DFT results

crystal	symmetry	functional	remark	result
O₂Sc₄Sn₃Y₂	I4/mmm, #139	PBEsol	without LO-TO splitting	maximum zone-center phonon frequency (no LO-TO splitting) 392 cm^-1
Ta12IrRh3	Fm-3	OFR2	-	density of states N(E) averaged over approximately EF ± 0.4 eV 0.618 states/eV per atom